With MACE-MPA-0 (machine-learned potential), we obtain for a (0 0 1)-oriented surface of CrB-type calcium monosilicide (11.7 Å film) a surface energy γ of 0.8 J m⁻². Calculations on a (11-20)-oriented surface of trigonal Al1 B1 N2 (P3m1, No. 156) (5.7 Å film) with r2SCAN+rVV10 (remark: doubtful: it includes the strain energy of another functional's geometry) yield a surface energy γ of 1.0 J m⁻². Calculations on the (010) surface of AgAu2 (Immm) (8.2 Å film) with PBEsol yield a surface energy γ of 1.2 J m⁻². Calculations on a (1 0 0)-oriented surface of orthorhombic Al2 Ga1 In2 Sb5 (Imm2, No. 44) (6.8 Å film) with PET-MAD-S 1.6+D3(BJ) (machine-learned potential) yield a surface energy γ of 0.7 J m⁻². Calculations on a (11-20)-oriented surface of trigonal Al1 Ga1 N3 Sc1 (P3m1, No. 156) (4.8 Å film) with PBEsol yield a surface energy γ of 1.8 J m⁻². With PET-OMAD-S (machine-learned potential), we obtain for the (100) surface of NaScZn4N4 (P2/m) (5.8 Å film) a surface energy γ of 0.7 J m⁻². With WC, we obtain for the (001) surface of Li4PH (I41/a) (15.1 Å film) (remark: doubtful: it includes the strain energy of another functional's geometry) a surface energy γ of 0.7 J m⁻². Calculations on a (11-20)-oriented surface of hexagonal La1 Y1 (P-6m2, No. 187) (7.1 Å film) with PBE (remark: doubtful: it includes the strain energy of another functional's geometry) yield a surface energy γ of 0.8 J m⁻². With PBE, we obtain for a (1 1 0)-oriented surface of vacancy-ordered double perovskite caesium hexachloroplumbate(IV) (15.3 Å film) a surface energy γ of 0.1 J m⁻². Calculations on the (010) surface of HfTi3N2 (Amm2) (10.4 Å film) with r²SCAN yield a surface energy γ of 2.4 J m⁻². Calculations on a (1 1 0)-oriented surface of cadmium germanium diphosphide chalcopyrite (8.1 Å film) with revPBE (remark: doubtful: it includes the strain energy of another functional's geometry) yield a surface energy γ of 0.5 J m⁻². With SCAN, we obtain for a (10-10)-oriented surface of trigonal mercury(II) selenide (HgSe) (P3_221, No. 154) (12.4 Å film) (remark: doubtful: it includes the strain energy of another functional's geometry) a surface energy γ of 0.3 J m⁻². With PBEsol, we obtain for a (11-20)-oriented surface of rhombohedral Ga1 N2 Sc1 (R-3m, No. 166) (4.7 Å film) a surface energy γ of 2.5 J m⁻². With PBE+D3(BJ), we obtain for a (0 1 0)-oriented surface of monoclinic As2 Ga3 In1 P2 (Cm, No. 8) (10.0 Å film) (remark: doubtful: it includes the strain energy of another functional's geometry) a surface energy γ of 0.9 J m⁻². With PBEsol, we obtain for a (11-20)-oriented surface of rhombohedral Cd4 Cs1 P3 (R-3m, No. 166) (6.5 Å film) a surface energy γ of 0.5 J m⁻². With LDA, we obtain for a (0 0 1)-oriented surface of reidite (zirconium(IV) silicate) (I4_1/a, No. 88) (10.6 Å film) (remark: doubtful: it includes the strain energy of another functional's geometry) a surface energy γ of 1.4 J m⁻². With r²SCAN, we obtain for a (1 0 0)-oriented surface of tetragonal O4 Ti1 V1 (P-42_1m, No. 113) (9.1 Å film) (remark: doubtful: it includes the strain energy of another functional's geometry) a surface energy γ of 0.7 J m⁻². With PBEsol, we obtain for a (0 0 1)-oriented surface of monoclinic Ga4 Ni3 (C2/m, No. 12) (4.6 Å film) a surface energy γ of 1.3 J m⁻². Calculations on a (0 0 1)-oriented surface of monoclinic silver diphosphide (AgP2) (P2_1/c, No. 14) (14.5 Å film) with PBE+D3 (remark: doubtful: it includes the strain energy of another functional's geometry) yield a surface energy γ of 1.2 J m⁻². Calculations on a (11-20)-oriented surface of trigonal Mg1 O2 Zn1 (P3m1, No. 156) (9.9 Å film) with TPSS (remark: doubtful: it includes the strain energy of another functional's geometry) yield a surface energy γ of 1.1 J m⁻². Calculations on a (1 0 1)-oriented surface of tetragonal H4 Li2 Pd1 (I4/mmm, No. 139) (3.7 Å film) with PBEsol (remark: doubtful: it includes the strain energy of another functional's geometry) yield a surface energy γ of 0.3 J m⁻². With PBE, we obtain for a (0 1 0)-oriented surface of orthorhombic Ni1 Pd1 Si2 (Pmc2_1, No. 26) (5.8 Å film) (remark: doubtful: it includes the strain energy of another functional's geometry) a surface energy γ of 1.7 J m⁻². Calculations on the (010) surface of W2GeSi3 (Amm2) (4.6 Å film) with LDA (remark: doubtful: it includes the strain energy of another functional's geometry) yield a surface energy γ of 2.5 J m⁻². Calculations on a (0 1 0)-oriented surface of orthorhombic Pt1 Si1 Zr1 (Pnma, No. 62) (3.9 Å film) with PET-OMat-S (machine-learned potential) yield a surface energy γ of 2.1 J m⁻². Calculations on the (100) surface of Ca2Au2Pb (P4/mbm) (7.9 Å film) with PET-OMAD-S (machine-learned potential) yield a surface energy γ of 0.8 J m⁻². With LDA, we obtain for a (1 0 0)-oriented surface of monoclinic Al2 Ga1 (C2/m, No. 12) (14.0 Å film) (remark: doubtful: it includes the strain energy of another functional's geometry) a surface energy γ of 0.8 J m⁻². With r2SCAN+rVV10, we obtain for the (001) surface of B20 NiSi (P213) (6.7 Å film) (remark: doubtful: it includes the strain energy of another functional's geometry) a surface energy γ of 1.2 J m⁻². With revPBE, we obtain for the (001) surface of rutile VO2 (P42/mnm) (7.0 Å film) (remark: doubtful: it includes the strain energy of another functional's geometry) a surface energy γ of 1.2 J m⁻². With PBEsol, we obtain for a (1 1 0)-oriented surface of orthorhombic Fe1 Ni1 Pt2 (Pmmm, No. 47) (8.6 Å film) a surface energy γ of 2.0 J m⁻². With EAM (force field), we obtain for the (10-10) surface of NiFe (R-3m) (5.8 Å film) a surface energy γ of 1.8 J m⁻². With PBEsol, we obtain for a (1 1 0)-oriented surface of zinc-blende cadmium(II) selenide (6.5 Å film) a surface energy γ of 0.4 J m⁻². Calculations on a (11-20)-oriented surface of trigonal Al2 As1 Ga1 Sb2 (P3m1, No. 156) (4.3 Å film) with PBE yield a surface energy γ of 0.4 J m⁻².